1. SbTeI (antimony telluroiodide) in P63mc: r2SCAN+rVV10 net magnetization 0.00 μB/atom
2. Cu2NiO4 in P2/m: DFT-r2SCAN net magnetization 0.00 μB/atom
3. LaGdO3 (lanthanum gadolinium oxide) in P3m1: r2SCAN+rVV10 net magnetization 0.00 μB/atom
4. Mn2Ni6H in P4/mmm: DFT-r2SCAN net magnetization 1.21 μB/atom
5. Sr2CrRuO6 in I4/m: r2SCAN+U net magnetization 0.00 μB/atom
6. Cs2TlAsCl6 in Fm-3m: r2SCAN+rVV10 net magnetization 0.00 μB/atom
7. Na4(O2)3 in I-4m2: DFT-r2SCAN net magnetization 0.10 μB/atom
8. Li4PtSn3 in R-3m: DFT-r2SCAN net magnetization 0.00 μB/atom
9. Cs2Pb2S3 in R-3m: DFT-r2SCAN net magnetization 0.00 μB/atom
10. Pt3BrCl5 in P1: r2SCAN+rVV10 net magnetization 0.00 μB/atom
11. FeVO4 (iron vanadate) in Cc: DFT-HSE06 net magnetization 0.00 μB/atom
12. BaPdO2 in Cmcm: DFT-HSE06 net magnetization 0.00 μB/atom